Computed values

crystal, symmetry, system, method, remark, result
amorphous indium gallium oxide with an atomic In:Ga ratio of 3:1, -, "O atom (bonded to 2 In and 1 Ga at 1.82 to 2.18 Å), pristine, quenched model 1", r2SCAN with semicore states, such values missed their lab check; a learned potential made the glass, ¹⁷O C_Q 4.46 MHz
monoclinic zirconium(IV) oxide, -, "N_{O}, charge +2, spin 1/2, on the O site with 3 Zr at a mean 2.09 Å, about C1 symmetry, nucleus: Zr with 7 O at 2.03 to 2.29 Å, 3.12 Å from the atom with the most spin", DFT-HSE06, the isotropic part is numerically unsure by about 3 MHz; the isotropic part lacks core polarization, ⁹¹Zr isotropic hyperfine coupling constant -17.9 MHz
alpha-quartz silicon(IV) oxide, #154, "F_{O}, M_tot = 0 μ_B at q = +1, M_tot = 1 μ_B at q = 0", r2SCAN + one-dimensional multiphonon theory with HSE06 coupling, "one charge is never the lowest (negative U); one vibration describes it poorly; such values missed their lab check badly, and real capture can be far faster", "direct non-radiative multiphonon capture cross-section for holes at 300 K, defect initially in charge state 0 2.5e-20 cm²"
ZnInGaO4, R3m, Co on Zn's site, DFT-HSE06, less sure for a partly filled d or f shell; a charge may not be stable; the host's gap may be too narrow; this method missed its lab check, (2+/+) CTL above the VBM 0.14 eV; (2+/+) CTL below the CBM 2.89 eV
4H-carborundum, -, "C_{Si}–V_{Si} pair, 4H polytype, charge -3, spin 1/2, on the hexagonal site of Si and the quasi-cubic site of Si, about Cs symmetry, nucleus: Si with 4 C at 1.86 to 1.92 Å, 1.88 Å from the atom with the most spin, mean of 2 alike", DFT-HSE06, the isotropic part lacks core polarization, eigenvalue of A(²⁹Si) closest to zero 37.8 MHz; ²⁹Si principal hyperfine coupling constant (intermediate in magnitude) 38.0 MHz; largest-magnitude principal value of the ²⁹Si hyperfine tensor 41.5 MHz
the gas-phase dissociative ionization e⁻ + HCN → CH + N⁺ + 2 e⁻, -, parent molecule: hydrogen cyanide, B2GP-PLYP-D3(BJ)//ωB97X-D3(BJ), this method's mean absolute error is over its lab check's limit, thermodynamic threshold (T = 0 K) 24.11 eV
the aqueous equilibrium [Hf(OH)6]²⁻ + H4SiO4 ⇌ [Hf(H3SiO4)(OH)5]²⁻ + H2O, -, "ligand, in any protonation state: silicate", LC-ωPBE-D3(BJ)/SMD//B3LYP-D4 with no outer waters, "not checked against measurements, and ωB97M-V/SMD's mean absolute error on binding constants is 8.1 log units", logarithmic equilibrium constant log K at 25 °C 8.7
an adlayer of PF3 on Rh(211), -, 1.07 nm² cell, rev-vdW-DF2, -, "work function of the adsorbate-covered surface at 3.7 per nm² 5.72 eV; mean Bader partial charge summed over each adsorbate, at 3.7 adsorbates per square nanometer 0.07 e; work function of the adsorbate-covered surface at 4.7 per nm² 5.78 eV; mean Bader partial charge summed over each adsorbate, at 4.7 adsorbates per square nanometer 0.07 e; work function of the adsorbate-covered surface at 5.6 per nm² 5.78 eV; mean Bader partial charge summed over each adsorbate, at 5.6 adsorbates per square nanometer 0.06 e"
one Ge adatom on Si(111):H (one H on each surface Si), -, -, DFT-PBEsol, the same calculation in r2SCAN+rVV10 missed its lab check on barriers; it has partly or wholly broken a bond of the surface, hopping diffusion barrier E_hop along the lowest-barrier direction 0.793 eV
β-Si₃N₄(0001) surface with 6.0 NH₂ and 6.0 NH groups per nm², -, "C atom (in C10H24N3W; bonded to 3 H and N; one of 2 alike) of the adsorbed product of the step N-H* + W(NtBu)2(NMe2)2 → N-W(NtBu)2(NMe2)* + HNMe2, 0.67 nm⁻² coverage", HSE06 ΔSCF on r2SCAN+rVV10 geometries, "its lab check passed, but had no case like this; the product may have lower forms", C 1s core-electron binding energy (CEBE) from the adsorbate-free substrate's vacuum level on a scale anchored to one measured line 289.89 eV
"Mo (110), bare", -, "reaction MoCl5 → MoCl4* + Cl* at a full inhibitor layer of pentanenitrile (bound by BuCN → C5H8N* + ½ H2; 2.6 per nm²), less one molecule per cell,, 1.54 nm² supercell, gas pressure 10 Pa", transition-state theory on rev-vdW-DF2//r2SCAN+rVV10, not checked against measurements; with estimated vibrations, "Arrhenius activation energy at 400 °C, relative to the adsorbed state 0.24 eV; log10 k_fwd (k_fwd in s⁻¹, adsorbed reactant) at 400 °C 11.4; log10(k_rev/s⁻¹) at 400 °C 10.4; log10 of the site-normalized forward reaction rate in s⁻¹ at 400 °C, treating the reaction as irreversible 4.1"
"initially bare Ge(100), with buckled dimers (p(2×2)), after adsorbing 18.8 O per nm²", -, "reaction H2O(g) → O(surface) + H2(g), 1.28 nm² cell", rev-vdW-DF2//r2SCAN+rVV10, "r2SCAN+rVV10 missed its lab check on metals; a rebuilt layer, which a real surface needn't reach", mean reaction energy between zero coverage and this coverage -0.14 eV
the reaction Co(EtCp)* → Co* + (EtCp)* on Co(0001), -, -, r2SCAN+rVV10//rev-vdW-DF2, this method puts whole depositions too far uphill, ΔEr (each adsorbed species calculated separately) 0.21 eV
InF₃(011̄2) surface, -, "reaction In* + F* + HCOOH(g) → In(HCOO)* + HF(g) at a top In atom (originally bonded to 6 F), 1.17 nm² surface cell", ωB97M-V//r2SCAN+rVV10, not checked against measurements, energy of reaction for ligand uptake -0.65 eV
InAs (indium monoarsenide), -, "S_{As}, charge state +1, free-carrier scattering neglected, defect concentration 1 × 10²⁰ cm⁻³", HSE06 (partly with r2SCAN force constants) + T-matrix and Boltzmann transport, the same calculation in r2SCAN missed its lab check on dopants that give free carriers; the defect's scattering is probably a little low, drop in κ_lat at T = 300 K 15 %; increase in thermal resistivity at 300 K 6.7 m K/kW
gaseous PtMe3(OH), -, name: hydroxotrimethylplatinum, binary-encounter-Bethe (BEB) theory on Hartree-Fock orbitals with an ωB97M-V threshold, not checked against measurements; Hartree-Fock's electronic state may differ from DFT's, Maxwellian-averaged ionization rate coefficient at an electron temperature of 2 eV 3.3e-16 m³/s; Maxwellian-averaged ionization rate coefficient at an electron temperature of 3 eV 2.8e-15 m³/s; Maxwellian-averaged ionization rate coefficient at an electron temperature of 5 eV 1.9e-14 m³/s; Maxwellian-averaged ionization rate coefficient at an electron temperature of 10 eV 1.1e-13 m³/s